Within transition-state theory on RPBE//r²SCAN+rVV10, the reaction SiCl2(g) + Cl* → SiCl3* (insertion in a surface bond) at a surface Ge atom next to Si on chlorine-covered silicon (001) 2×1 surface (slab model with a 2.36 nm² lateral cell) (remark: not checked against measurements) is found to have a log10 of the number of barrier crossings per second per free site from the gas at 1 Torr, 400 °C of -5.5, a log10 of the number of barrier crossings per second per free site from the gas at 1 Torr, 600 °C of -3.9, a log10 of the number of barrier crossings per second per free site from the gas at 1 Torr, 800 °C of -2.9 and a log10 of the number of barrier crossings per second per free site from the gas at 1 Torr, 1000 °C of -2.1.
Within transition-state theory on RPBE//r²SCAN+rVV10, the ligand transfer F* + AlCl(CH3)2 → Cl* + AlF(CH3)2, which hands Cl to a top Hf atom (originally bonded to 6 F) on non-crystalline HfF4 (periodic surface cell, 1.39 nm² in area) (remark: r2SCAN+rVV10 missed its lab check on barriers; a barrierless path may exist; a lower path may exist; much of the barrier may be the way back from a partly reacted state; one site of one small amorphous model; the products lie above the transition state) is found to have a common logarithm of the reaction frequency per free site in s⁻¹ at 350 °C, gas supplied at 1 Torr of -2.5.
The reaction (O)2Hf(C5H5)(NMe2)* + H2O → (O)2Hf(C5H5)(OH)* + HNMe2 (co-reactant's ligand exchange; following O-H* + HfCp(NMe2)3 → O-Hf(C5H5)(NMe2)2* + HNMe2 and then O-H* + O-Hf(C5H5)(NMe2)2* → (O)2Hf(C5H5)(NMe2)* + HNMe2; the grafted Hf is bonded to three O of the surface) on hydroxylated m-HfO2(-111) (2.3 terminal OH nm⁻², 2.3 bridging OH nm⁻²) (slab model with a 1.31 nm² lateral cell) was studied in transition-state theory on HSE06-D3(BJ)//r²SCAN+rVV10 (remark: r2SCAN+rVV10 missed its lab check on barriers; the barrier may be largely the molecule's release from another site), where its log10 of the number of barrier crossings per second per free site from the gas at 1 Torr, 300 °C equals 4.2, its log10 of the number of barrier crossings per second per free site from the gas at 1 Torr, 400 °C equals 3.9, its log k (base 10, s⁻¹) referenced to the adsorbed state, T = 100 °C equals 0.9, its log k (base 10, s⁻¹) referenced to the adsorbed state, T = 200 °C equals 3.5, its log k (base 10, s⁻¹) referenced to the adsorbed state, T = 300 °C equals 5.2 and its log k (base 10, s⁻¹) referenced to the adsorbed state, T = 400 °C equals 6.4.
The reaction O-AlMe2* + H → O-AlMe* + CH4 (ligand's removal by a hydrogen atom; following O-H* + AlMe3 → O-AlMe2* + CH4; the grafted Al is bonded to one O and one OH of the surface) on SiO2(101) surface (α-cristobalite) bearing 4.9 OH/nm² as single silanols (slab model with a 1.63 nm² lateral cell) was studied in transition-state theory on r²SCAN+rVV10 (remark: not checked against measurements), where its log10 of the number of barrier crossings per second per free site from the gas at 1 Torr, 100 °C equals -4.4, its log10 of the number of barrier crossings per second per free site from the gas at 1 Torr, 200 °C equals -2.5, its log10 of the number of barrier crossings per second per free site from the gas at 1 Torr, 300 °C equals -1.3 and its log10 of the number of barrier crossings per second per free site from the gas at 1 Torr, 400 °C equals -0.5.